Simulation summary

## Sc6IrTe2 (P31m), Cl substituting for Te, 1 in 12
GGA-PBEsol results
energy of substitution: 0.76 eV

## Mg5In6Al (Immm), neutral Al on the Mg site (site 3 of 3), 36-atom simulation cell, with respect to the elemental phases
r²SCAN results
formation enthalpy: 0.66 eV

## fluorite-type PtSn2 (Fm-3m), (110) surface, 9.1 Å film
r2SCAN+SOC results
average DOS within approximately ±0.2 eV of the Fermi level: 0.316 states/eV per atom

## TeSe2, S dopant on a Se site in a sheet, substitution level 1/24
GGA-PBEsol results
E_vac − E_VBM: 5.57 eV

## TaPtAl (F-43m), neutral Al on the Pt site, periodic cell with 24 atoms
M08-HX results
remark: doubtful
total magnetization of the cell: 0.250 μ_B
largest atomic spin magnetic moment: 0.013 μ_B

## BaFe2Se4 (I4/m)
PBEsol+DMFT results
remark: not the ground state
largest persistent d-electron local moment in the paramagnet: 1.192 μ_B
largest unscreened (instantaneous) d-shell local moment: 2.129 μ_B
quasiparticle mass enhancement factor m*/mb: 2.486

## α-PbO2, Sb dopant on a Pb site, substitution level 1/8
r²SCAN results
remark: doubtful
energy of substitution: -2.62 eV

## MnNiCu2 (I-4m2)
GGA-PBEsol results
remark: without LO-TO splitting
highest Γ-point phonon frequency: 272 cm^-1

## ZrTi2SnSe8 (P2)
r2SCAN+D3(BJ) results
average distance from Sn to its 6 nearest neighbors: 2.701 angstrom
average distance from Ti to its 6 nearest neighbors: 2.574 angstrom

## zeta-Cu10Sn3 (P6_3/m), Ni dopant on a Cu site (site 2 of 4), substitution level 1/20
GGA-PBEsol results
remark: doubtful
average DOS within approximately ±0.4 eV of the Fermi level: 0.266 states/eV per atom

## Mg3Ge2(100) surface (P4_32_12), 8.0 Å thin film
HSE results
remark: doubtful: it includes the strain energy of another functional's geometry
γ_surf: 0.62 J/m²

## KGdPdO3(100) surface (C2/m), 18.8 Å thin film
GGA-PBEsol results
conduction band minimum below the vacuum level: 2.70 eV